DFT results

pristine monoclinic HfO₂(-111), Cl atom (bonded to Zr, and to 2 Hf of the surface) of intact adsorbed ZrCl4, surface concentration Γ = 0.76 nm⁻²
functional: r²SCAN+rVV10
remark: partly dissociated, with a bond stretched by over 18%
bond length Cl-Zr: 2.83 Å
shortest bond length Cl-Hf (to the surface): 2.84 Å
longest bond length Cl-Hf (to the surface): 3.07 Å
height above the adsorbate-free surface's top heavy atom: 1.1 Å